crystal  space group  functional  formation energy per atom [eV/atom]  expt.
Ag2SiTe3  Cmc21  r2SCAN+rVV10  -0.06  -
La2ZrTiO4N2  P21  DFT (r2SCAN)  -3.01  -
CrCo20Sn2B6  Fm-3m  DFT (r2SCAN)  -0.07  -
MgAlAsSe  Pmm2  hybrid DFT (HSE06)  -0.99  -
RbBeP  Pnma  r2SCAN+rVV10  -0.59  -
MgAl2Te4  Amm2  r2SCAN+rVV10  -0.64  -
N2O3 (nitrous anhydride)  P2_12_12_1  HSE06+D3  0.04  -
Li4Au2InSn  R3m  DFT (r2SCAN)  -0.54  -
Er2Mo2O7  P1  r2SCAN+U  -2.94  -
CdGe2Se2  P-3m1  r2SCAN+rVV10  -0.35  -
SrB2O4 (strontium metaborate)  C2  DFT (r2SCAN)  -2.91  -
K2SnSbCl  P3m1  r2SCAN+rVV10  -1.17  -
NiV2O6  C2/c  r2SCAN+U  -2.11  -
Y2MnO5  C2/m  DFT (r2SCAN)  -3.21  -
Li3B3Te2O12  Ia-3d  DFT (r2SCAN)  -1.86  -
TiSnSi2Se6  R3  r2SCAN+rVV10  -0.68  -
NbB2 (niobium diboride)  I4_1/amd  DFT (LDA)  -0.77  NbB2 (P6/mmm): formation enthalpy = -60 kcal/mol (298 K)
Zn3FeSe4  Pmm2  DFT (r2SCAN)  -0.70  -
BaCu2O4  I4_1/a  DFT (r2SCAN)  -1.40  -
NaPd3Hg4Tl  P6/mmm  DFT (r2SCAN)  -0.24  -
Li2FeF4  I4/mmm  r2SCAN+U  -2.84  -
Cr2MoCN2  P6_3mc  DFT (r2SCAN)  -0.53  -
CaAl2Ge2  Pnma  DFT (r2SCAN)  -0.38  -
Cs4BiZnInTe3  Pma2  hybrid DFT (HSE06)  -0.87  -
Sm2Ge2O7 (samarium pyrogermanate)  Fd-3m  DFT (r2SCAN)  -2.77  -
HfMnCo2  Fm-3m  DFT (r2SCAN)  -0.35  -
HgAl2SiSb4  I-42m  DFT (r2SCAN)  -0.08  -
CuFe4AlS8  P-4  DFT (r2SCAN)  -0.62  -
K4Na12In4GeTe12  I23  DFT (r2SCAN)  -0.93  -
CaMg3Ti4O12  R3  DFT (r2SCAN)  -3.27  -
La3Sn  Pm-3m  r2SCAN+rVV10  -0.58  -
AgZn2AlSe4  I-4  HSE06+D3  -0.75  -